crystal; symmetry; case; theory; remark; total magnetization of the cell [Bohr magnetons]; largest local magnetic moment (spin contribution) [Bohr magnetons]
AgMnInTe3; P1; neutral Ag-on-Mn antisite, 36-atom cell; r²SCAN+rVV10; doubtful: the moment doesn't fit the electron count, so bands are partly filled on this k-mesh; 4.333; 4.467
monoclinic ordered Sn0.25Ge0.75Se2; No. 5; P(Se) defect (site 4 of 4), on 1 of 24 sublattice sites; PBEsol; -; 1; 0.352
orthorhombic TiGeO4; No. 47; N(O) defect (next to 3 Ge), dopant: N, 12.5%; v2-sregTM; -; 1; 0.586
trigonal Ba3SrTa2O9; No. 164; Cs(Ba) defect (12-fold site), dopant: Cs, 11.1%; PBEsol; -; 1; 0.108
layered LiRhO2; R-3m; Mg substituting for Li, 1 in 13; mBEEF; doubtful: the moment doesn't fit the electron count, so bands are partly filled on this k-mesh; 0.852; 0.087
trigonal Rb2Sb2Al2O7; No. 164; Cl(O) defect (5-fold site), on 1 of 14 sublattice sites; r²SCAN; -; 1; 0.305
tetragonal AgAlSnSe4; No. 82; P(Se) defect, on 1 of 20 sublattice sites; r²SCAN+rVV10; -; 1; 0.438
orthorhombic Ca2ZnO3; No. 36; P(O) defect (4-fold site), on 1 of 24 sublattice sites; r²SCAN; -; 1; 0.279
zinc blende GaP; No. 216; Se(Ga) defect, dopant: Se, 3.7%; PBEsol; doubtful; 0.223; 0.032
triclinic Zr6Si2O15F; No. 1; middle one of the dopant pairs; PBEsol; doubtful; 0.222; 0.232
rock salt GaN; -; Nb(Ga) defect, on 1 of 27 sublattice sites; r²SCAN; doubtful: the moment doesn't fit the electron count, so bands are partly filled on this k-mesh; 0.667; 0.500
Sc4InGa3N8; P3m1; neutral N vacancy (site 8 of 8), 48-atom cell; LDA; doubtful; 0.125; 0.028